Simulation summary

Task: estimate the r2SCAN+D4 result for Br4Cs3Fr2H [No. 8].
Answer: mean clamped-ion dielectric constant 2.570 and mean long-wavelength refractive index 1.603

Task: estimate the SOGGA11-X result for OSeZr [No. 129].
Answer: calculated bandgap energy 3.06 eV

Q: What does SevenNet-0 (machine-learned potential) give for BAl4Sb3As2 [R3m]?
A: The c44 is 13.94 GPa, the ν_VRH is 0.368, the Vickers hardness (empirical model) is 2.490 GPa, the aggregate compressional wave velocity VP is 4.356 km/s, the polycrystalline shear wave velocity is 1.989 km/s and the θD from elastic constants is 227.5 K.

Q: What does BEEF-vdW give for Ni2Ta3 [No. 139]?
A: The minimum optical phonon frequency ω_min at the Γ point (imaginary modes negative) is 100.4 1/cm.